Calculated properties

VMn₂Al (Fm-3m) | SCAN+rVV10 (remark: doubtful) | magnetic moment 1.05 μB/atom; vs experiment: saturation moment per atom 0.455 μB (L2_1)
Cu₂PbGe₃As₆ (P1) | optB86b-vdW | density of electronic states g(E) within roughly 0.4 eV on either side of the Fermi level 0.159 states/eV per atom
Rb2KTlI4 (P2/m), -1.2% uniaxial strain along [100] | DFT-r2SCAN | total energy per atom referenced to zero strain 0.221 meV/atom | uniaxial stress (tension positive) -0.123 GPa
Co₃PdSi₄ (R3) | PET-OMat-S (machine-learned potential) | second-order elastic constant C44 77.34 GPa | Poisson's ratio (Voigt–Reuss–Hill average) 0.318 | aggregate compressional wave velocity VP 6.640 km/s | transverse acoustic velocity vT in polycrystalline form 3.432 km/s | θD from elastic constants 504.0 K
SnSi₄C₃Ge₂ (Cm) | PET-OMAD-S (machine-learned potential) | enthalpy of formation 0.22 eV per atom
CsRb₂MnO₄ (I-4) | DFT-PBEsol (remark: doubtful) | hole conductivity effective mass (directional harmonic mean) 5.402 mₑ
BaLaAu₂Sn₂ (C2/m) | DFT-r2SCAN (remark: doubtful: it relaxed to a cell whose proportions differ from the given one's by over 8%) | V/N 29.1 A^3/atom
Cd₂Sn₂PSb₃ (C2) | PET-OMat-S (machine-learned potential) | isotropic shear modulus μ (Hill approximation) 18.62 GPa | Hill-averaged Young's modulus 48.06 GPa | Poisson's ratio (Voigt–Reuss–Hill average) 0.290 | aggregate compressional wave velocity VP 3.445 km/s | transverse acoustic velocity vT in polycrystalline form 1.872 km/s | θD from elastic constants 192.8 K
Ir₄P₄TeSe₃ (R3) | PET-OMAD-S (machine-learned potential) | lowest optical-branch frequency at the BZ center (negative for an imaginary mode) 113.5 cm-1
Zr₅Ru₃ (P4/mmm), uniaxial strain ε = -1.5% along [110] | DFT-r2SCAN | a 3.267 angstrom | lattice parameter c 13.88 angstrom | theoretical density 8.512 g/cc | nearest-neighbor distance averaged over all atoms 2.801 angstrom | shortest Zr nearest-neighbour distance 2.799 angstrom | longest Zr–X distance (X = first-shell neighbor) 3.702 angstrom
BaPtCu (P-6m2) | DFT (LDA) | calculated band gap Eg 0.00 eV
PtCu (P4/nmm) | DFT-r2SCAN | phonon-limited basal-plane resistivity at 300 K 4.769 μΩ·cm | c-axis resistivity due to electron-phonon scattering at 300 K 7.593 μΩ·cm | λe-ph 0.229 | electron mean free path at 300 K 16.15 nm
PdPtAs₄ (P2₁/c) | DFT-PBEsol (remark: doubtful) | density of electronic states g(E) within roughly 0.4 eV on either side of the Fermi level 0.146 states/eV per atom
LiRhS2 (P-3m1) | DFT-PBEsol (remark: doubtful) | direction-averaged optical dielectric constant 14.66 | n∞ (orientational average) 3.829
WSn (I4/mmm) | DFT-HSE06 | calculated band gap Eg 0.00 eV
SrCa₃S₄ (Cmmm) | DFT-PBEsol | direction-averaged optical dielectric constant 5.125 | n∞ (orientational average) 2.264
Ag₂Sc₂S₃Se (C2), ε_biax = +2% in the (001) plane | DFT-HSE06 | calculated smallest direct gap 3.054 eV
MgB₂GeO₆ (R-3), (11-20) plane strained biaxially by +4.5%, remaining dimensions unchanged | MACE-MPA-0 (machine-learned potential) | total energy per atom referenced to zero strain 36.11 meV/atom | mean in-plane stress (negative in compression) 12.32 GPa
WRuCoCu (Pmmm) | DFT-r2SCAN | density of electronic states g(E) within roughly 0.2 eV on either side of the Fermi level 0.459 states/eV per atom | mean carrier speed at the Fermi energy 3.395 10⁵ m/s
Ge₃Si₇ (R3m) | GFN1-xTB (tight binding) | incompressibility 80 GPa
MnZn₃Te₄ (P-42m), ε_biax = -0.8% in the (110) plane | DFT-r2SCAN | highest zone-center phonon frequency of the computed cell 211.4 cm-1 | largest atomic spin magnetic moment 4.464 Bohr magnetons | total energy per atom referenced to zero strain 1.017 meV/atom | mean in-plane stress (negative in compression) -0.695 GPa
Sr2K3TlO4 (Cm) | rVV10 | transverse acoustic velocity vT in polycrystalline form 1.770 km/s | θD from elastic constants 210.8 K
Al₄CS₄ (Cmc2₁) | r²SCAN+rVV10 | CBM effective mass 0.34 mₑ
NbFeIr6 (P-6m2) | r²SCAN+SOC (remark: not the ground state) | density of electronic states g(E) within roughly 0.4 eV on either side of the Fermi level 0.674 states/eV per atom | largest atomic spin magnetic moment 3.225 Bohr magnetons | largest single-atom μ_orb (magnitude) 0.103 Bohr magnetons | E_mix (ref. NbIr₃ and FeIr₃, both P63/mmc) 26.44 meV/atom